DFT results

According to harmonic transition-state theory on RPBE//rev-vdW-DF2, the cleavage of adsorbed CCN into CN* and C* at the PtSi(011) surface terminated by Si atoms (Miller indices for b < a < c) (remark: the surface itself rearranges) has a log10 of the forward rate constant in s⁻¹ (200 °C) of -12.2, a log10 of the forward rate constant in s⁻¹ (300 °C) of -7.8, a log10 of the forward rate constant in s⁻¹ (400 °C) of -4.8 and a log10 of the backward rate constant in s⁻¹ (300 °C, per site at unit coverages) of -1.8. At the harmonic transition-state theory on optB88-vdW//rev-vdW-DF2 level, the reaction Ru(chd)(CO)3* + O* → Ru(CO)3* + cyclo[CH(O)CH2CH2CHCHCH]* on Ru(10-15) (chd: 1,3-cyclohexadiene) (remark: the same calculation in rev-vdW-DF2 missed its lab check on barriers; the barrier may be far too high, as the path may not begin at the reactant's lowest pose; only an estimate, as no saddle converged) shows a log10 of the forward rate constant in s⁻¹ (200 °C, per site at unit coverages) of -8.7, a log10 of the forward rate constant in s⁻¹ (300 °C, per site at unit coverages) of -4.4, a log10 of the forward rate constant in s⁻¹ (400 °C, per site at unit coverages) of -1.3 and a log10 of the backward rate constant in s⁻¹ (300 °C, per site at unit coverages) of -10.1.